First-principles data

Within HSE12s, a neutral aluminum vacancy (VAl) (site 3 of 3) in IrRh₄Al₅ (space group No. 123) (40-atom cell) is found to have an electronic DOS in a window of about ±0.4 eV centered on the Fermi energy of 0.138 states/eV per atom. Within GGA-PBEsol, a neutral Mn-on-Sb antisite (4-fold site) in CaMnSb2 (space group P4/nmm) (32-atom cell) (remark: not the ground state; doubtful: it relaxed to a cell whose proportions differ from the given one's by over 8%) is found to have an electronic DOS in a window of about ±0.4 eV centered on the Fermi energy of 0.652 states/eV per atom, a spin polarisation in the vicinity of the Fermi level of -4.36 %, a total spin moment m_s of the cell of 29.18 μ_B and a maximum local spin moment of 3.696 μ_B. Within GGA-PBEsol, a substitutional copper impurity at the nickel site (CuNi) in SrRuNiSi₂ (space group No. 119) (1 in 5) is found to have an electronic DOS in a window of about ±0.4 eV centered on the Fermi energy of 0.480 states/eV per atom. Within HISS, a neutral silver-on-rhodium antisite defect (AgRh) in RhAg₇ (space group No. 225) (32-atom cell) is found to have an electronic DOS in a window of about ±0.4 eV centered on the Fermi energy of 0.229 states/eV per atom. Within SG4, a substitutional gold impurity at the iridium site (Au_Ir) in VIr₃ (space group No. 221) (1 in 24) is found to have an electronic DOS in a window of about ±0.4 eV centered on the Fermi energy of 0.741 states/eV per atom. Within GGA-PBEsol, a neutral hafnium vacancy (VHf) (next to 4 Hf and 12 Zn) in ScHf₃Zn₈ (space group No. 156) (36-atom cell) is found to have an electronic DOS in a window of about ±0.4 eV centered on the Fermi energy of 0.804 states/eV per atom. A substitutional chlorine impurity at the sulfur site (ClS) in rock-salt lutetium monosulfide (space group No. 225) (12.5% Cl) was studied in GGA-PBEsol (remark: doubtful: the k-mesh, or the interpolation on it, may be too coarse), where its electronic DOS in a window of about ±0.4 eV centered on the Fermi energy equals 0.422 states/eV per atom. Within GGA-PBEsol, a neutral cobalt vacancy (VCo) in copper cobaltite (CuCo₂O₄) (space group No. 227) (28-atom cell) is found to have an electronic DOS in a window of about ±0.4 eV centered on the Fermi energy of 0.851 states/eV per atom, a spin polarisation in the vicinity of the Fermi level of -9.40 %, a total spin moment m_s of the cell of 3.011 μ_B and a maximum local spin moment of 0.294 μ_B. Ag₅Cu₄ (space group No. 164) was studied in GGA-PBEsol, where its electronic DOS in a window of about ±0.4 eV centered on the Fermi energy equals 0.287 states/eV per atom. Within GGA-PBEsol, MnZnGa₂ (space group No. 123) is found to have an electronic DOS in a window of about ±0.4 eV centered on the Fermi energy of 0.344 states/eV per atom and a maximum local spin moment of 2.939 μ_B. Within v2-sregTM, a substitutional molybdenum impurity at the antimony site (MoSb) in ZrSbSe (space group No. 12) (1 in 10) is found to have an electronic DOS in a window of about ±0.4 eV centered on the Fermi energy of 0.326 states/eV per atom. A substitutional chlorine impurity at the selenium site (ClSe) (site 1 of 2) in TiPt₂S₂Se₄ (space group No. 164) (1 in 16) was studied in r2SCAN+D3(BJ), where its electronic DOS in a window of about ±0.4 eV centered on the Fermi energy equals 0.367 states/eV per atom. Within r2SCAN-L, a neutral Pt vacancy (site 4 of 5) in NbPt12Al3 (space group P4/mmm) (32-atom cell) is found to have an electronic DOS in a window of about ±0.4 eV centered on the Fermi energy of 0.465 states/eV per atom. A neutral B interstitial in Ti2B3 (space group Cmcm) (50-atom cell) was studied in optPBE-vdW, where its electronic DOS in a window of about ±0.4 eV centered on the Fermi energy equals 0.322 states/eV per atom. Within vdW-DF-cx, a substitutional oxygen impurity at the nitrogen site (ON) (site 2 of 4) in Zr₂Ti₄NbN₇ (space group No. 166) (14.3% O) is found to have an electronic DOS in a window of about ±0.4 eV centered on the Fermi energy of 0.443 states/eV per atom. Within GFN1-xTB (tight binding), a substitutional phosphorus impurity at the sulfur site (PS) (next to 2 Mo and 1 Zr) in ordered ZrW₀.₅Mo₀.₅S₄ (space group No. 25) (1 in 16) is found to have an electronic DOS in a window of about ±0.4 eV centered on the Fermi energy of 0.492 states/eV per atom. Within SCAN+rVV10, a substitutional bismuth impurity at the titanium site (BiTi) in C11b Ti₂Pd (10% Bi) is found to have an electronic DOS in a window of about ±0.4 eV centered on the Fermi energy of 0.746 states/eV per atom. Within HSE, a neutral Y vacancy in Y3NiGa3Si2 (space group P31m) (27-atom cell) is found to have an electronic DOS in a window of about ±0.4 eV centered on the Fermi energy of 0.329 states/eV per atom. ScCoBN (space group No. 129) was studied in HSE, where its electronic DOS in a window of about ±0.4 eV centered on the Fermi energy equals 0.163 states/eV per atom. Within GGA-PBEsol, a neutral aluminum-on-cobalt antisite defect (AlCo) in CoCuAl₂ (space group No. 225) (32-atom cell) is found to have an electronic DOS in a window of about ±0.4 eV centered on the Fermi energy of 0.424 states/eV per atom. A substitutional niobium impurity at the magnesium site (NbMg) in AlB2-type magnesium diboride (1 in 8) was studied in r²SCAN, where its electronic DOS in a window of about ±0.4 eV centered on the Fermi energy equals 0.259 states/eV per atom. Within r²SCAN, HfNbTa₆C₄ (space group No. 8) is found to have an electronic DOS in a window of about ±0.4 eV centered on the Fermi energy of 0.355 states/eV per atom and an excess enthalpy over a mechanical mixture of C2/m NbTa₃C₂ and C2/m HfTa₃C₂ of -8.642 meV atom⁻¹. A substitutional gold impurity at the tungsten site (AuW) in WRh₃ (space group No. 194) (1 in 6) was studied in GGA-PBEsol, where its electronic DOS in a window of about ±0.4 eV centered on the Fermi energy equals 0.856 states/eV per atom. Within v2-sregTM, LaY₄Se₅ (space group No. 166) is found to have an electronic DOS in a window of about ±0.4 eV centered on the Fermi energy of 0.508 states/eV per atom.